{"compound": "In2 S5 Ti1", "space_group": "P-1", "method": "G₀W₀@r2SCAN", "onset of fast hole impact ionization (II) in one-shot GW [eV]": 3.0, "G0W0 electron lifetime at 15 eV above the CBM [fs]": 0.54, "theoretical G0W0 band gap used for the impact ionization rates [eV]": 1.62}